Relaxed structures from a DFT study of the reaction IrF6* + B* → IrF5* + BF* on Ir(111) precovered with 21.3 B per nm²

They can include metastable forms and reference structures, such as a clean host or a free molecule. Learned potentials proposed many of the starting structures, and made any amorphous part.

A slab (B22Ir96), relaxed in rev-vdW-DF2 with the first 64 atoms held:
118
Lattice="10.9144 0 0 -5.4572 9.4522 0 0 0 30" pbc="T T F"
Ir 1.364 0.788 6
Ir 4.093 0.788 6
Ir 6.822 0.788 6
Ir 9.55 0.788 6
Ir 0 3.151 6
Ir 2.729 3.151 6
Ir 5.457 3.151 6
Ir 8.186 3.151 6
Ir -1.364 5.514 6
Ir 1.364 5.514 6
Ir 4.093 5.514 6
Ir 6.822 5.514 6
Ir -2.729 7.877 6
Ir 0 7.877 6
Ir 2.729 7.877 6
Ir 5.457 7.877 6
Ir 0 0 8.228
Ir 2.729 0 8.228
Ir 5.457 0 8.228
Ir 8.186 0 8.228
Ir -1.364 2.363 8.228
Ir 1.364 2.363 8.228
Ir 4.093 2.363 8.228
Ir 6.822 2.363 8.228
Ir -2.729 4.726 8.228
Ir 0 4.726 8.228
Ir 2.729 4.726 8.228
Ir 5.457 4.726 8.228
Ir -4.093 7.089 8.228
Ir -1.364 7.089 8.228
Ir 1.364 7.089 8.228
Ir 4.093 7.089 8.228
Ir 0 1.575 10.456
Ir 2.729 1.575 10.456
Ir 5.457 1.575 10.456
Ir 8.186 1.575 10.456
Ir -1.364 3.938 10.456
Ir 1.364 3.938 10.456
Ir 4.093 3.938 10.456
Ir 6.822 3.938 10.456
Ir -2.729 6.301 10.456
Ir 0 6.301 10.456
Ir 2.729 6.301 10.456
Ir 5.457 6.301 10.456
Ir -4.093 8.665 10.456
Ir -1.364 8.665 10.456
Ir 1.364 8.665 10.456
Ir 4.093 8.665 10.456
Ir 1.364 0.788 12.684
Ir 4.093 0.788 12.684
Ir 6.822 0.788 12.684
Ir 9.55 0.788 12.684
Ir 0 3.151 12.684
Ir 2.729 3.151 12.684
Ir 5.457 3.151 12.684
Ir 8.186 3.151 12.684
Ir -1.364 5.514 12.684
Ir 1.364 5.514 12.684
Ir 4.093 5.514 12.684
Ir 6.822 5.514 12.684
Ir -2.729 7.877 12.684
Ir 0 7.877 12.684
Ir 2.729 7.877 12.684
Ir 5.457 7.877 12.684
Ir -0.001 4.747 14.845
Ir 2.724 0.002 14.886
Ir 5.466 0.007 14.89
Ir -1.343 2.373 14.883
Ir 1.361 2.37 14.883
Ir 4.088 2.373 14.94
Ir 6.823 2.378 14.908
Ir 2.722 4.715 14.932
Ir 5.448 4.743 14.895
Ir 8.177 4.709 14.866
Ir -1.368 7.086 14.881
Ir 1.378 7.101 14.91
Ir 6.812 7.064 14.869
Ir 2.739 9.449 14.94
Ir 5.458 9.432 14.926
Ir 4.083 7.082 15
B 8.156 3.661 16.637
Ir -2.668 6.166 17.048
Ir 0.085 1.491 17.133
Ir 5.478 1.523 17.136
Ir 1.137 3.886 17.1
Ir -0.032 6.305 17.098
Ir -1.344 8.643 17.062
Ir 8.25 1.58 17.229
Ir 4.283 3.857 17.19
Ir 5.467 6.262 17.216
Ir -4.007 8.602 17.205
Ir 2.791 6.212 17.344
Ir 1.404 8.633 17.258
Ir 4.156 8.631 17.309
Ir 2.771 1.592 17.39
Ir -1.321 3.831 18.289
B 2.627 3.367 18.415
Ir 6.852 3.751 18.362
B -3.92 6.966 18.485
B 1.296 6.816 18.676
B 9.713 1.902 18.806
B 5.761 0.388 18.936
B 6.776 1.76 18.878
B 1.808 4.893 18.916
B -2.448 9.427 18.863
B 1.369 0.324 18.994
B 10.637 0.406 18.99
B 3.442 4.788 19.022
B 5.024 4.871 19.05
B 8.926 0.331 19.065
B 0.191 5.234 19.07
B -2.906 5.568 19.174
B -0.961 8.676 19.239
B 6.356 5.672 19.331
B -0.362 7.023 19.28
B 7.353 0.101 19.548
B -1.346 5.637 19.537
B 0.787 8.305 19.499
